Computed values

Crystal & Space group & System & Functional & Remark & Result \\
\hline
RuCo2Si4 & R-3m & - & MACE-MPA-0 (machine-learned potential) & - & elastic constant C11 147.4 GPa; elastic constant C12 161.2 GPa; elastic constant C13 116.4 GPa; elastic constant C33 316.6 GPa; elastic constant C44 111.9 GPa \\
Ta6S & P-1 & - & DFT-LDA & - & density of states within about 0.4 eV of the Fermi level 0.666 states/eV per atom \\
MgHfPtZn & P42/mmc, No. 131 & +3.6% equibiaxial strain in (001), other strain components zero & r²SCAN+rVV10 & - & density of states within about 0.2 eV of the Fermi level 0.447 states/eV per atom; energy relative to the unstrained cell 36.09 meV/atom; mean in-plane stress, positive in tension 8.706 GPa \\
N & P21, No. 4 & P = 4 GPa & HSE06+D3(BJ) & - & volume 15 Å³ per atom \\
BaGa2GeO6 & R3 & R3 order with 33% unlike pairs & WC & doubtful: it includes the strain energy of another functional's geometry & energy relative to the R-3 order with 67% unlike pairs 82.59 meV/atom \\
Ca2Hf7O16 & R-3, No. 148 & - & SOGGA & doubtful: it includes the strain energy of another functional's geometry & formation energy -3.5 eV per atom \\
LaRh2O6 & P-31m, No. 162 & +2.4% equibiaxial strain in (10-10), other strain components zero & PBEsol+DMFT & - & largest lasting moment of a d shell in the paramagnet 0.626 μB; largest instantaneous moment of a d shell 1.516 μB; mass enhancement of the quasiparticles 1.540 \\
MgHgZn2TeSe3 & Cm, No. 8 & -1.5% (001) biaxial strain & HSE & - & calculated smallest direct gap 1.729 eV; hole mass (harmonic mean over directions) 0.301 m_e; energy relative to the unstrained cell 2.432 meV/atom; mean in-plane stress, positive in tension -0.910 GPa \\
AuScO2 & R-3m & - & mTASK & - & hole mass (harmonic mean over directions) 0.424 m_e \\
BaNiGe2 & Cmcm, No. 63 & - & GGA-PBEsol & - & density of states within about 0.2 eV of the Fermi level 0.648 states/eV per atom; shear modulus (Hill average) 37.10 GPa; Young's modulus (Hill average) 95.17 GPa; Poisson's ratio (Hill average) 0.282; longitudinal speed of sound in a polycrystal 4.257 km/s; transverse speed of sound in a polycrystal 2.344 km/s \\
ZnGaNO & Pca21, No. 29 & +3% [100] uniaxial strain, lateral dimensions fixed & mBJ & - & calculated smallest direct gap 2.608 eV \\
W2VSnS8 & Imm2, No. 44 & -2.25% (010) biaxial strain & r²SCAN+D3(BJ) & - & longest distance from S to its first shell of neighbours 2.511 Å; strain normal to the (010) plane 1.231 % \\
Ba2Zn7Ga & P-4m2, No. 115 & - & GGA-PBEsol & - & density of states within about 0.2 eV of the Fermi level 0.670 states/eV per atom \\
CBr3F & Pnma, No. 62 & P = 6 GPa & DFT-LDA & doubtful & mean electron effective mass 1.52 electron masses \\
Hf2Ni12Si7 & P-3, No. 147 & - & MACE-MPA-0 (machine-learned potential) & - & formation energy -0.6 eV per atom \\
C6HBr2N3O6 & C2 & - & HSE06+D3 & - & calculated band gap 3.7 eV \\